Computed values

1. In4P6S18 (P21/c, monoclinic), (100)-oriented surface: the study of adsorption in HSE06 (starting from r²SCAN+rVV10's structures) adsorption energy of CO by HSE06 -0.01 eV
2. Ga2O4Zn spinel: r2SCAN bulk modulus 197 GPa; vs measured: bulk modulus = 233 GPa (spinel)
3. LiMg3Rh2 (Fd-3m, cubic): r2SCAN magnetic moment 0.00 μB per atom
4. HfN4Ti4 (C2/m, monoclinic), (201)-oriented surface: r²SCAN+rVV10 work function 3.14 eV
5. Cd2CeIr (Cmcm, orthorhombic), (010)-oriented surface: RPBE adsorption energy of N by RPBE -1.05 eV
6. Sm2Mn2O7 (Fd-3m): r2SCAN formation energy -2.87 eV per atom
7. Al5La (Cmcm, orthorhombic): r2SCAN mean energy of a set of vacancies 0.59 eV
8. Ca3LaMn2O8 (Amm2, orthorhombic): r2SCAN (remark: the magnetic order is undecided) magnetic moment 0.50 μB per atom
9. CdP2Si chalcopyrite: r²SCAN+rVV10 density 4.00 g/cm³, energy above competing phases -121 meV/atom, cohesive energy 3.60 eV/atom; vs measured: density = 4 g/cm³ (chalcopyrite)
10. Cs3Pd2Hg7 (I4/mmm): r²SCAN+rVV10 formation energy -0.27 eV per atom
11. Cd8Mg3Te12Zn (P1, triclinic): HSEsol magnetic moment 0.00 μB per atom
12. Li2ZnCl4 (Fd-3m), start: r²SCAN: GW (G₀W₀@r²SCAN) calculated band gap 7.43 eV
13. Co8MnRh15S32 (R-3m): r2SCAN calculated band gap 0.00 eV
14. In6Mg2Sn (P-1, triclinic): r²SCAN+rVV10 density 6.38 g/cm³, cohesive energy 2.60 eV/atom, states at Fermi level 0.42 per eV per atom
15. NiRhY3 (P21/m, monoclinic), (100)-oriented surface, slab: large: r2SCAN adsorption energy of H by r2SCAN -0.86 eV
16. kermesite (OS2Sb2): r²SCAN+D4 bulk modulus 23 GPa